Calculations on an O atom (neighbours Ga at 1.84 Å (which has 4 O), Zn at 1.89 Å (4 O), Zn at 1.95 Å (4 O)) in a-InGaZnO4 (low density, 5.53 g/cc) (quenched sample no. 8, free of defects, convolved with a 1 eV broadening function, energies calibrated on the observed peak of ZnO) with LAK with a full core hole on r2SCAN geometries (remark: such values missed their lab check; a learned potential made the glass) yield a X-ray absorption onset E_onset at the O K edge (0.25 Mb criterion) of 532.09 eV, a center of gravity of the O K-edge absorption from 528 to 548 eV of 538.37 eV, an energy position of peak 1 of 2 in the O K-edge X-ray absorption near-edge structure of 535.5 eV and an O K-edge NEXAFS peak energy (2nd peak out of 2) of 543.5 eV.